DFT results

Compound & Symmetry & System & Functional & Remark & Result \\
\hline
CsKHCl & P4mm & - & PBEsol & - & calculated largest gap near E$_{F}$ 2.875 eV; calculated occupied-unoccupied gap 2.875 eV \\
SiO2 & P6322 & Sb substituting for Si, 8.33% Sb & rVV10 & - & total spin magnetic moment of the cell 1 Bohr magnetons; largest on-site spin moment 0.232 Bohr magnetons \\
NbSTe & R3m & sheet, 1 layer & PBE+D3(BJ) & - & cleavage energy 0.66 J/m2 \\
Hf3Ru3As2P & P3 & Si substituting for As (next to 3 Hf and 6 Ru), 1 in 6 & PBEsol & - & substitution energy -0.91 eV \\
Ca$_{3}$S$_{2}$Se (11$\bar{2}$0) surface & P$\bar{6}$m2 & 8.0 Å film & LDA & - & ionization potential (IP) 4.86 eV \\
CsRbPtCl$_{6}$ (110) surface & F$\bar{4}$3m & 3.7 Å film & HSE06@PBE & - & CBM depth below vacuum 4.04 eV \\
Al7P2As5 & R3m & neutral Al vacancy (site 4 of 7), 56-atom cell & r2SCAN & doubtful: the moment doesn't fit the electron count, so bands are partly filled on this k-mesh & total spin magnetic moment of the cell 1.222 Bohr magnetons; largest on-site spin moment 0.322 Bohr magnetons \\
Rh$_{3}$IrO$_{8}$ & C2/m & neutral Rh vacancy (site 2 of 2), 24-atom cell & optB88-vdW & - & density of states within about 0.4 eV of the Fermi energy 0.675 states/eV per atom \\
GeSb$_{2}$Te$_{4}$ & - & 2D sheet & PBEsol & doubtful & CBM depth below vacuum 4.18 eV \\
LaScH4 & R-3m & neutral Sc vacancy, 24-atom cell, from the pure elements & LDA & doubtful: it includes the strain energy of another functional's geometry & defect formation enthalpy ΔH$_{f}$ 3.76 eV \\
IrCu & P$\bar{6}$m2 & neutral Ir vacancy, 36-atom cell & vdW-DF-C09 & - & density of states within about 0.4 eV of the Fermi energy 1.035 states/eV per atom \\
In2TaVO8 & Amm2 & - & PBE & - & calculated E$_{g}$ 3.10 eV \\
Nb (311) surface & Im$\bar{3}$m & 5.5 Å film & LDA (VWN) & - & density of states within about 0.2 eV of the Fermi energy 1.452 states/eV per atom \\
InAuSn$_{8}$ & C222 & - & LDA & - & heat of formation -0.04 eV/atom \\
ZnCuRh$_{4}$O$_{8}$ & F$\bar{4}$3m & - & PBEsol & doubtful & heat of formation -0.89 eV/atom \\
rutile VO$_{2}$ & P4$_{2}$/mnm & - & rev-vdW-DF2 & - & density of states within about 0.2 eV of the Fermi energy 0.533 states/eV per atom; degree of spin polarisation around E$_{F}$ 92.58 %; largest on-site spin moment 1.033 Bohr magnetons \\
HfZr3S8 & P-3m1 & sheet, 1 layer & HSE06@PBE & - & CBM depth below vacuum 4.87 eV \\
TaWCN & Pmm2 & Bi atom occupying a Ta lattice site, 25% Bi & r2SCAN & - & density of states within about 0.4 eV of the Fermi energy 0.258 states/eV per atom \\
ordered PtGe$_{0.5}$Si$_{0.5}$ & P2$_{1}$/m & - & PET-OMat-S (machine-learned potential) & without LO-TO splitting & maximum zone-center phonon frequency (no LO-TO splitting) 375 cm-1 \\
GeSi$_{2}$N$_{4}$ & P2$_{1}$/m & C atom occupying a N lattice site (site 4 of 4), 1 in 16 & MACE-MPA-0 (machine-learned potential) & - & substitution energy 2.77 eV \\
BaSr$_{5}$GaBiO$_{2}$ & P4/mmm & - & r2SCAN+rVV10 & - & density of states within about 0.4 eV of the Fermi energy 0.185 states/eV per atom \\
HfSSe & Cm & 2D sheet, 2 layers & r2SCAN+D3(BJ) & - & average distance from each atom to its closest neighbor 2.573 Å; thickness t measured between outermost atomic centres 9.309 Å; mean interlayer distance 6.120 Å \\
Ni$_{2}$B & I4/mcm & - & optB86b-vdW & - & density of states within about 0.4 eV of the Fermi energy 0.655 states/eV per atom \\
MgZn5O6 & P31m & (10-10) surface, 14.8 Å film & PBE+D3(BJ) & doubtful: it includes the strain energy of another functional's geometry & surface formation energy 1.20 J/m2 \\